DFT results

Q: What does r²SCAN give for orthorhombic Ir2LaSi in Cmcm, orthorhombic?
A: The elastic constant C11 is 248 GPa, the elastic constant C12 is 118 GPa, the elastic constant C13 is 113 GPa, the elastic constant C22 is 269 GPa, the elastic constant C23 is 144 GPa and the elastic constant C33 is 270 GPa.

Q: What does r²SCAN give for orthorhombic AgCu2Pd2Y in Imm2, orthorhombic?
A: The elastic constant C44 is 53.9 GPa, the elastic constant C55 is 66.5 GPa and the elastic constant C66 is 43.7 GPa.

Q: What does r²SCAN give for monoclinic AgGeO6Te in C2/c, monoclinic?
A: The elastic constant C11 is 281 GPa, the elastic constant C12 is 133 GPa, the elastic constant C13 is 59.5 GPa, the elastic constant C22 is 265 GPa, the elastic constant C23 is 50.1 GPa and the elastic constant C33 is 127 GPa.

Q: What does r2SCAN+U give for monoclinic CoF5Mg in C2/c, monoclinic?
A: The elastic constant C44 is -20.6 GPa, the elastic constant C55 is 64.8 GPa, the elastic constant C66 is 8.4 GPa, the elastic constant C15 is 55.1 GPa, the elastic constant C25 is -25.0 GPa and the elastic constant C35 is -11.2 GPa.